Computed values

crystal & symmetry & system & theory & remark & result \\
\hline
CsCl-type RuSi & Pm-3m & - & PBEsol & - & phonon-limited resistivity at 300 K 4.2 μΩ cm \\
Y8N7 & Fm-3m & - & r2SCAN & - & magnetic moment 0.00 μB per atom \\
orthorhombic RaUO4 (radium uranium oxide) & #57 & temperature: 600 & Boltzmann equation in r²SCAN+U & - & mean lattice thermal conductivity in r2SCAN+U at 600 K 1.61 W/(m K); lattice thermal conductivity in its worst direction at 600 K by the Boltzmann equation in r2SCAN+U 1.27 W/(m K); ratio of the best direction's lattice thermal conductivity to the worst's at 600 K by the Boltzmann equation in r2SCAN+U 1.47; mean width of the phonons, as a share of their frequency, at 600 K by the Boltzmann equation in r2SCAN+U 5.00 %; share of the lattice thermal conductivity that is tunnelling between modes at 600 K by the Boltzmann equation in r2SCAN+U 25.00 % \\
cubic Cr3Ni2TlCsO12 & #198 & - & r²SCAN+U & - & density 4.81 g/cm³; energy above competing phases -2 meV/atom \\
monoclinic LiMnF3 (lithium manganese fluoride) & #7 & - & r²SCAN+U & - & magnetic moment 0.00 μB per atom \\
hexagonal Ta5S8 (tantalum sulfide) & #194 & - & r2SCAN & - & density 8.05 g/cm³; energy above competing phases -8 meV/atom; cohesive energy 6.12 eV/atom; states at Fermi level 0.35 per eV per atom \\
tetragonal Pb2FeNbO6 (lead iron niobium oxide) & #107 & - & a switching path (energies and Berry phases in r²SCAN+U) & - & ideal switching field 5.8 MV/cm \\
trigonal Bi2Ge2Te5 & - & - & r²SCAN+rVV10 & - & bulk modulus 35 GPa \\
P4Se3 & R3m & temperature: 600, bands: hse06, doping: 21 & Boltzmann transport at a constant relaxation time (r²SCAN's bands fitted to HSE06's, with spin-orbit coupling) & - & Seebeck coefficient with 10²¹ electrons per cm³ at 600 K from the bands alone -61 μV/K; conductivity mass with 10²¹ electrons per cm³ at 600 K 1.22 mₑ; complexity factor with 10²¹ electrons per cm³ at 600 K 0.8; peak power factor with electrons at 600 K for 10 fs 12.6 μW/(cm K²); peak power factor with electrons at 600 K for 10 fs along the best axis 13.9 μW/(cm K²); ratio of the best axis's peak power factor with electrons at 600 K to the worst axis's at that doping 1.4 \\
monoclinic K2Ge2Se3 & #12 & - & HSE06 & - & theoretical band gap 0.86 eV \\
hexagonal MgCo6GaGe5 (magnesium cobalt gallium germanide) & #187 & - & r2SCAN & - & shear modulus 86 GPa; Young's modulus 215 GPa \\
monoclinic NiMgLi3O2F3 & #10 & - & r2SCAN & - & volume 8.7 Å³ per atom \\
cubic WOsGe (tungsten osmium germanide) & #216 & - & HSE06 & - & magnetic moment 0.00 μB per atom \\
rhombohedral YMg3As3 (yttrium magnesium arsenide) & #148 & - & r2SCAN & - & volume 24.0 Å³ per atom \\
orthorhombic Ca2PdO4 (calcium palladium oxide) & #55 & - & r2SCAN & - & shear modulus 65 GPa; Young's modulus 166 GPa \\
orthorhombic Al2GaFeMg2O8 & #17 & - & r²SCAN+U & - & bulk modulus 190 GPa \\
TiTa3 & C2/m & - & r2SCAN & - & magnetic moment 0.00 μB per atom \\
cubic W-Ru-Pt compound W6RuPt & #200 & - & r2SCAN & - & volume 15.6 Å³ per atom \\
trigonal MgSi7C7 & #156 & - & HSE06 & - & formation energy -0.22 eV per atom \\
Ag2CdSnS4 & I-4 & - & r²SCAN+rVV10 & - & volume 24.2 Å³ per atom \\
InO(OH) & Pmn21 & - & r²SCAN+rVV10 & - & magnetic moment 0.00 μB per atom \\
monoclinic samarium disulfide & #12 & temperature: 300 & r2SCAN & - & lattice thermal conductivity in its best direction at 300 K by the Boltzmann equation in r2SCAN 8.41 W/(m K); mean lattice thermal conductivity with one isotope of each element at 300 K by the Boltzmann equation in r2SCAN 7.52 W/(m K); share of the heat-carrying phonons' scattering that is by four-phonon collisions at 300 K by the Boltzmann equation in r2SCAN 4.3 %; free path beyond which half of the heat is carried at 300 K by the Boltzmann equation in r2SCAN 51.7 nm; lattice thermal conductivity along a at 300 K by the Boltzmann equation in r2SCAN 8.39 W/(m K); lattice thermal conductivity along b at 300 K by the Boltzmann equation in r2SCAN 6.76 W/(m K) \\
rhombohedral LuGaB2O6 & #148 & - & r²SCANh & - & volume 9.8 Å³ per atom \\
trigonal Zr4ScB4C3 & #164 & - & r²SCAN, at 300 K with vibrations & - & volume at 300 K with vibrations by r2SCAN 11.80 Å³ per atom \\
rhombohedral ZrHf2B2C2 & #160 & - & phonons alone in PBEsol, at 300 K, with spin-orbit coupling & - & phonon-limited resistivity at 300 K, with spin-orbit coupling 11.07 μΩ cm; mean free path of electrons at 300 K, with spin-orbit coupling 24.6 nm \\
rhombohedral Nb2In7N (niobium indium nitride) & #166 & - & PBEsol & - & volume 21.3 Å³ per atom \\
monoclinic BeCaSiO4 & #9 & - & r2SCAN & without LO-TO splitting & highest zone-center phonon 1037 cm⁻¹ \\
rhombohedral IrAlSi6 (iridium aluminum silicide) & #166 & (01-15) facet & r2SCAN & - & work function 4.65 eV \\
MgGeTeO6 & P312 & - & r2SCAN & - & density 5.99 g/cm³; energy above competing phases 121 meV/atom; cohesive energy 4.44 eV/atom \\
MgZnS2 & R3m & bands: hse06, direction: fastest, kelvin: 300, field: 100, length: 50 & ensemble Monte Carlo (on r²SCAN's valleys corrected by HSE06) & - & mean velocity of electrons over their first 50 nm at 100 kV/cm 1.74 10⁷ cm/s; electron mobility along the field by Monte Carlo 380 cm²/(V s) \\
tetragonal Ti5CN4 & #87 & spin-orbit: if heavy & linear response in r²SCAN & - & electron-phonon coupling λ 0.60 \\
beta-boron oxide & #36 & - & r2SCAN & - & electronic permittivity by r2SCAN 2.89 \\